First-principles data

## RuAg2 (Fm-3m), (111) surface, 10.8 Å film
DFT (PBE) results
E_vac − EF: 4.79 eV

## orthorhombic Fe1 Se1 Te1 (No. 31), (100) surface, 7.4 Å thick layer
DFT (PBE) results
remark: doubtful: the k-mesh, or the interpolation on it, may be too coarse
E_vac − EF: 4.80 eV

## MnFePtCo (P4mm), (110) surface, 8.2 Å film
DFT-LDA results
E_vac − EF: 5.11 eV

## Ir3Rh (I4/mmm), (100) surface, 7.6 Å film
DFT (PBE) results
E_vac − EF: 5.54 eV